First-principles data

Task: estimate the r2SCAN meta-GGA result for N on O's site near the interface of amorphous Al2O3 on amorphous InGaZnO4 (6.5 Å into the amorphous InGaZnO4 from interface 1) (remark: one site in one model; one charge is only metastable; the glass itself may hold the carrier; includes a wider rearrangement of the stack; a lower state of another sort isn't counted; an unsure charge correction; its depth differs with its charge; the same calculation in HSE06 missed its lab check).
Answer: transition level above valence band of amorphous InGaZnO4 (+6/+5) -0.61 eV

Task: estimate the HISS result for vacant O site near the boundary between non-crystalline SiO2 and non-crystalline InGaZnO4 (at a depth of 0.7 Å in amorphous InGaZnO4 from interface 2) (remark: one site in one model; one charge is only metastable; the same calculation in HSE06 missed its lab check).
Answer: transition level above valence band of amorphous InGaZnO4 (0/-1) 5.07 eV